According to N12-SX, monoclinic AlB3SbAs3 in Pm, #6 has a computed bandgap of 1.19 eV.
At the PBEsol level, tetragonal RuCo2NiSi8 in P4/mmm, #123 (remark: without LO-TO splitting) shows a highest phonon wavenumber at q = 0 (without LO–TO splitting) of 445 cm⁻¹.
At the HSE06 level, ScZrRuCu in P4mm (remark: doubtful: it includes the strain energy of another functional's geometry) shows a formation energy of -0.52 eV/atom.
According to PBEsol, orthorhombic palladium(IV) fluoride in Fdd2, #43 has a softest optical mode frequency at q = 0 (negative if unstable) of 34.89 cm⁻¹.